compound, space group, system, theory, remark, result
fluorine incorporated in place of oxygen in a low-density amorphous InGaZnO4 network (mass density 5.24 g/cm³), -, "oxygen site, original nearest neighbors: Ga 1.91 Å, Zn 1.95 Å, In 2.17 Å", HISS, a learned potential made the glass; not checked against measurements; one site in one model, "reaction energy Er for occupying the vacant O site from ½F2 (charge state going from 0 to +1, electron chemical potential at the CBM, negative if downhill) -4.28 eV; reaction energy Er for occupying the vacant O site from ½F2 (charge state going from +2 to +1, electron chemical potential at the CBM, negative if downhill) -5.84 eV"
a-SiO2 (4.1 OH/nm²), -, "reaction O-H* + Ru(PhEt)(Et-chd) → O-Ru(PhEt)(Et-chd·H)* (Ru(PhEt)(Et-chd) = (1-ethyl-1,4-cyclohexadiene)(ethylbenzene)ruthenium) at a full inhibitor layer of bis(dimethylamino)dimethylsilane (bound by SiMe2(NMe2)2 + H* → SiC4H12N* + C2H7N; 2.1 per nm²), less one molecule per cell,, surface cell area 1.45 nm²", r2SCAN+rVV10, not checked against measurements; a spectator ligand has slipped on or left its metal; one patch of a glass that a learned potential made; the reference layer relaxed to a lower form; the slab has a lower form, "TS energy relative to separated reactants 0.75 eV; energy barrier with respect to the adsorbed state 1.79 eV; transition-state destabilization by the inhibitor (positive if raised), inhibited minus uninhibited surface at their respective best sites 1.55 eV"
amorphous In-Ga oxide (In:Ga = 3:1), -, "O atom (neighbours In at 2.12 Å (which has 5 O), In at 2.15 Å (5 O), In at 2.20 Å (5 O), In at 2.27 Å (6 O)), defect-free, quenched sample 4, 1 eV broadening, energy scale calibrated to ZnO's measured peak", r2SCAN with a full core hole, such values missed their lab check; a learned potential made the glass, "O K-edge onset energy (σ = 0.25 Mb) 531.76 eV; O K-edge XAS centroid (528–548 eV) 538.20 eV; E_peak (O K-edge XAS, peak 1 of 3) 533.2 eV; energy of the 2nd of 3 peaks in the O K-edge XANES 536.0 eV; O K-edge XAS peak energy E_peak (3rd of 3) 538.8 eV"
"PhSH adsorbed on Si(100)-(2×1), with one Cl on each dimer atom", -, "coverage 0.85 per nm², intact", r2SCAN+rVV10, -, "d_min(C_ads···Cl_surf), nonbonded 3.35 Å"
bare Mo(110), -, "reaction AlEt3 → C6H14Al* + H* (by C-H scission; AlEt3 = triethylaluminium) at a full inhibitor layer of aniline (bound by aniline → C6H6N* + ½ H2; 2.6 per nm²), 1.54 nm² cell, gas at 10 Pa", transition-state theory on r2SCAN+rVV10, not checked against measurements; assumes that the H is carried off; other bonds change too; with estimated vibrations, "log₁₀ of the net reaction rate per surface site (s⁻¹) at 150 °C, side reactions ignored -14.5; log₁₀ of the net reaction rate per surface site (s⁻¹) at 250 °C, side reactions ignored -12.3; log₁₀ of the net reaction rate per surface site (s⁻¹) at 350 °C, side reactions ignored -10.7"
hydroxylated (-111) surface of monoclinic HfO2 with 2.3 terminal and 2.3 bridging OH groups per nm², -, "surface Hf atom (bonded to 6 O, and to N of the adsorbate; 1.5 Å below the adsorbate-free surface's top heavy atom) beside the adsorbed product of the step O-H* + O-Hf(C5H5)(NMe2)2* → (O)2Hf(C5H5)(NMe2)* + HNMe2 (earlier: HfCp(NMe2)3 binds at O-H and loses NMe2 as HNMe2), areal coverage of 0.76 per square nanometer", r2SCAN on r2SCAN+rVV10 geometries, the product may have lower forms, "ground-state QTAIM charge of Hf 2.64 e; net Bader charge of the core-ionized hafnium atom, core-hole charge included 2.75 e"
β-Si3N4, -, "boron dopant on a silicon site, charge 0, spin 1/2, about Cs symmetry, nucleus: Si with 4 N at 1.73 to 1.75 Å, 4.13 Å from the atom with the most spin, mean of 2 alike", HSE, the isotropic part lacks core polarization, ²⁹Si principal hyperfine coupling constant (smallest in magnitude) 0.76 MHz; intermediate-magnitude principal value of the ²⁹Si hyperfine tensor 1.36 MHz; ²⁹Si HF tensor principal value Aii (largest in magnitude) 1.48 MHz
NEt3 adsorbed on bare Ru(0001), -, "coverage 0.99 per nm², intact", r2SCAN+rVV10, -, length of the shortest adsorbate-to-surface N-Ru bond 2.38 Å; length of the shortest adsorbate-to-surface H-Ru bond 2.04 Å; largest Δr(C–N) upon adsorption 0.032 Å; largest Δr(C–H) upon adsorption 0.024 Å; largest Δr(C–C) upon adsorption -0.010 Å
"Al2O3(0001) (α phase, clean surface)", -, "surface Al atom (bonded to 3 O, and to Br of the adsorbate; 0.5 Å above the adsorbate-free surface's top heavy atom) beside reacted HBr (split into Br (on Al) and H (on O)), areal coverage of 0.73 per square nanometer", HSE06 ΔSCF on r2SCAN+rVV10 geometries, "its lab check passed, but had no case like this; its calibration, in a metal, may not carry over; other products may be lower", Al 2p3/2 core-electron binding energy (CEBE) from the adsorbate-free substrate's vacuum level on a scale anchored to one measured line 78.63 eV
a free-standing (201) film of 8 cation layers cut from antipolar orthorhombic (Pbca) ZrO2, -, "indexed on a 10.1 × 5.3 × 5.1 Å cell, with 3 H2O taken up on each face per 75 Å² cell", one-shot HSE06 on r2SCAN+rVV10 orbitals and geometries, not checked against measurements; sensitive to the arrangement of H; the k-mesh can miss a band edge, energy from the valence band maximum to the vacuum level (average of both surfaces) 7.47 eV; electron affinity averaged over both surfaces 1.95 eV; calculated band gap (counting any surface states) 5.52 eV
TiN(001)/a-HfO2/TiN(001) MIM structure with 5.2 added oxygen atoms per nm², -, O atom (bonded to 3 Hf at 2.05 to 2.09 Å; 4.1 Å into the amorphous HfO2 from the electrode's outer plane) in a stack, PBEsol ΔSCF on r2SCAN geometries, "atoms' shifts narrowly missed their lab check; one small model of the interface; the stack has a lower, rebuilt form; the shift's zero is unsure by a few tenths of an eV", O 1s XPS chemical shift referenced to the average binding energy of amorphous HfO2 sites 3 to 5.5 Å from the metal -0.12 eV; initial-state O 1s CLS relative to the average line 3 to 5.5 Å into the amorphous HfO2 from the metal -0.10 eV; O 1s final-state shift vs. the mean BE in a-HfO2 at 3–5.5 Å from the metal -0.02 eV
ZrN, "Fm-3m, no. 225", "1/2[1-10](110) slip, 2% biaxial tensile strain in the plane", r²SCAN, not checked against measurements, "unstable stacking fault energy γ_usf with relaxation only normal to the slip plane 1298 mJ/m²; normalised shear displacement at the peak of the γ-line, out-of-plane relaxation only 0.35; maximum restoring stress, relaxation along the plane normal only 20.83 GPa"